First-principles data

## fourth transition state in the aqueous cleavage of the Ge-O bond of GeF3-OSi(OH)3 (a cluster model of a silicate of Ge) by H2O2 (keeping its O-O bond), 3 further explicit waters, etchant at 1 mol/L, associative path; at this point: Ge-O breaks
ωB97M-V/SMD//B3LYP-D4 results
Ge-O Wiberg bond order (bond to the leaving group): 0.08
intrinsic atomic orbital charge on the central Ge: 1.86 e
intrinsic atomic orbital charge on the leaving O: -0.89 e